According to HSE06, Cs₃PS₃ (R3m, #160) (+1.5% uniaxial deformation along [1-100]) has a calculated energy band gap of 3.31 eV.
At the RPA@r²SCAN level, niobium monoselenide (P-6m2, #187) shows a formation enthalpy of -0.71 eV/atom.
At the HSE06 level, MgCdSi₂P₄ (I-4, #82) (biaxially strained by -1.2% in the (001) plane) shows a min. optical phonon freq. at Γ (imag. as negative) of 91.30 cm-1.
According to PBEsol+DMFT, Nd₂Ru₂GeSi (P4mm, #99) (pressurized to 4 GPa) (remark: 4f levels left out) has a calculated energy band gap of 0.00 eV.